r²SCAN gives ScAl₃N₄ (P3m1) a computed energy gap of 3.40 eV.
vdW-DF2 gives HfWSi (P3m1) a computed energy gap of 0.00 eV.
LDA gives a 2D sheet of ZrSSe a computed energy gap of 0.33 eV.
HSE06@PBE gives Mg₂PbZrO₆ (Fm3̄m) a computed energy gap of 2.12 eV.
r²SCAN predicts that CoNi₃Al₈ (P4/mmm) has a computed energy gap of 0.00 eV.
HSE06@PBE gives GaAlN2 (F-43m) a computed energy gap of 3.84 eV.
HSE06 predicts that Sn2SSe (P21/c) has a computed energy gap of 1.03 eV.
r2SCANh gives Ruddlesden-Popper Sr₂ZrO₄ (I4/mmm) a computed energy gap of 4.59 eV.
Experimentally, TiO2 (anatase, I41/amd) has a band gap of 3.2 eV (bulk). PBEsol predicts that TiO₂ (P3₁21) has a computed energy gap of 3.25 eV.
PBE predicts that In₃N₂P (Cm) (applied [001]–[010] shear of +5.4%) has a computed energy gap of 0.00 eV.
PBE predicts that PbHg3SeTe3 (P4/mmm) has a computed energy gap of 0.00 eV.
PBEsol gives SrZrAl₈ (C2/m) a computed energy gap of 0.00 eV.